According to r²SCAN, orthorhombic ZnAu2La (Cmcm, orthorhombic) has an interband contribution to ε2 at 3 eV of 5.9 and an interband contribution to ε2 at 5 eV of 7.1.
According to r²SCAN, cubic Ir3Sr2O9 (I23, cubic) has a free-carrier plasma frequency of 0.91 eV, an rms Fermi velocity ⟨v_F²⟩^(1/2) of 2.19 ×10⁵ m/s, an electrical resistivity times electron MFP of 142 ×10⁻¹⁶ Ω m² and a current spin polarisation P of -99 %.
According to r²SCAN, orthorhombic Ir3Mg5 (Cmmm, orthorhombic) has a density of electronic states at εF of 0.25 per eV per atom.
According to r²SCAN, orthorhombic AlSr4Si3 (Pmm2, orthorhombic) has an optical dielectric constant (real part, 633 nm) of 9.0 and a dielectric loss factor ε″ at 633 nm wavelength of 9.9.
According to r²SCAN, tetragonal Ga2ZnIrBa (P4/mmm, tetragonal) has a Ba 5p orbital occupancy per atom of 5.9, a centre of gravity of the occupied Ba 5p states with respect to the Fermi energy of -14.20 eV, an Ir 5d orbital occupancy per atom of 8.2, a centre of gravity of the occupied Ir 5d states with respect to the Fermi energy of -3.61 eV, a Zn 3d orbital occupancy per atom of 10 and a centre of gravity of the occupied Zn 3d states with respect to the Fermi energy of -7.54 eV.
At the r²SCAN level, Er3Ni6Si2 (Im-3m) shows an unscreened intraband plasma energy of 1.56 eV, an energy of the lowest plasmon mode of 15.86 eV, a plasmonic FOM (−Re ε/Im ε) at 633 nm of 0.45, an αs (opaque sample) of 40 %, a luminous transmittance T_lum for a 10 nm thin film of 20 % and an average interband ε₂ between 800 and 2500 nm of 43.
According to r²SCAN+rVV10, C18H36N8O8S2 (P-1) has a mean net atomic charge of C from Bader analysis of 0.67 e, a mean net atomic charge of H from Bader analysis of 0.25 e, a mean net atomic charge of O from Bader analysis of -1.27 e, a mean net atomic charge of N from Bader analysis of -1.34 e and a mean net atomic charge of S from Bader analysis of -0.04 e.
At the r²SCAN+rVV10 level, Pb4HgSe5 (I4/mmm) shows a Pb 6s contribution to N(EF) in states per eV per Pb atom of 0.015, a Pb 6p contribution to N(EF) in states per eV per Pb atom of 0.011, a Hg 5d contribution to N(EF) in states per eV per Hg atom of 0.005 and a Se 4p contribution to N(EF) in states per eV per Se atom of 0.040.
At the r²SCAN level, monoclinic GaNiY4 (P2_1/m, monoclinic) shows an Y 4d orbital occupancy per atom of 2.0, a centre of gravity of the occupied Y 4d states with respect to the Fermi energy of -1.33 eV, a Ni 3d orbital occupancy per atom of 8.8, a centre of gravity of the occupied Ni 3d states with respect to the Fermi energy of -1.96 eV, a Ga 4s orbital occupancy per atom of 1.2 and a centre of gravity of the occupied Ga 4s states with respect to the Fermi energy of -5.99 eV.
According to r²SCAN, rhombohedral Al2CaAs2 (R-3m, rhombohedral) has a density-of-states mass of conduction electrons of 1.4 m₀, a conduction band effective density of states Nc at 300 K of 4.3e+19 cm^-3, an energy of the next conduction band above the lowest one of 0.25 eV, an effective mass of a hole (m*h) of 0.22 m₀, a hole density-of-states effective mass of 0.29 m₀ and a VB effective density of states at 300 K of 4e+18 cm^-3.
According to r²SCAN, monoclinic In2Li2GeS6 (Cc, monoclinic) has an average electron effective mass of 0.47 m₀.
According to r²SCAN, orthorhombic CoCrHf (Imma, orthorhombic) has a free-carrier plasma frequency of 3.39 eV, an rms Fermi velocity ⟨v_F²⟩^(1/2) of 3.01 ×10⁵ m/s, an electrical resistivity times electron MFP of 13.8 ×10⁻¹⁶ Ω m², a minimum plasma energy ħω_p of 3.27 eV, a largest principal plasma frequency of 3.46 eV and a resistivity scaling figure of merit ρλ for the best axis of 12.5 ×10⁻¹⁶ Ω m².
At the r²SCAN level, MgPt7In2P2 (I4/mmm) shows a P 3p orbital occupancy per atom of 3.4 and a centre of gravity of the occupied P 3p states with respect to the Fermi energy of -5.04 eV.
At the r²SCAN+rVV10 level, CuTiSn2S5 (Cmc21) shows a product of resistivity and electron mean free path along the least favourable axis of 285 ×10⁻¹⁶ Ω m².
At the r²SCAN level, tetragonal ScBaHS2 (P4/mmm, tetragonal) shows a basal-plane hole effective mass of 0.43 m₀ and a hole effective mass along c of 1.8 m₀.
At the r²SCAN with spin–orbit coupling level, monoclinic SbO2F (C2/c, monoclinic) shows a spin-orbit-induced spin splitting in the valence band of 0.00 meV, a k-linear spin-splitting coefficient of the valence band of 0.00 eV Å, a spin splitting ΔCB of 0.00 meV and a k-linear conduction-band spin-splitting coefficient of 0.00 eV Å.
At the r²SCAN level, Ca2Ag3GaGe4 (P-4m2) shows an optical dielectric constant (real part, 633 nm) of 2.5 and a dielectric loss factor ε″ at 633 nm wavelength of 18.
At the r²SCAN level, orthorhombic Tb2GeNbN5 (Cmc2_1, orthorhombic) shows a Ge–N nearest-neighbor distance of 1.84 Å, a Nb–N nearest-neighbor distance of 1.97 Å and a Tb–N nearest-neighbor distance of 2.39 Å.
At the r²SCAN level, monoclinic ZnPd6Ba2Ge (C2/m, monoclinic) shows a mean net atomic charge of Ba from Bader analysis of 1.31 e, a mean net atomic charge of Pd from Bader analysis of -0.51 e, a mean net atomic charge of Zn from Bader analysis of 0.20 e and a mean net atomic charge of Ge from Bader analysis of 0.21 e.
According to r²SCAN, K2CaCd2O4 (C2/m) has a ΔEf of -1.7 eV/atom.
At the r²SCAN level, tetragonal InPtIrZr (I-4m2, tetragonal) shows a ΔEf of -0.8 eV/atom.
At the r²SCAN level, Ta4AlC2P (P-6m2) shows a Ta 5d contribution to N(EF) in states per eV per Ta atom of 0.53, an Al 3p contribution to N(EF) in states per eV per Al atom of 0.15, a C 2p contribution to N(EF) in states per eV per C atom of 0.10 and a P 3p contribution to N(EF) in states per eV per P atom of 0.098.
According to r²SCAN+U, trigonal RhCoNaF6 (P312, trigonal) has an in-plane electron effective mass m*ab of 7.5 m₀ and an electron effective mass along c of 4.8 m₀.
According to r²SCAN shifted to the HSE06 gap, EuZnH4 (Pnma) has a refractive index extrapolated to infinite wavelength of 2.42, an electronic contribution to the dielectric constant of 5.84, an optical constant n at 589 nm of 2.98, a long-wavelength birefringence of 0.063, a birefringence at a wavelength of 589 nm of 0.204 and a photon energy at which the direct absorption coefficient reaches 1 μm⁻¹ of 1.87 eV.